We ran r2SCAN+rVV10 on KLaSe4Sr2 (space group P2/m) and found that its formation energy is -2.19 eV per atom.

When AlSr5Zn2 (space group I4/mcm) is calculated with DFT-r2SCAN, the formation energy is -0.15 eV per atom.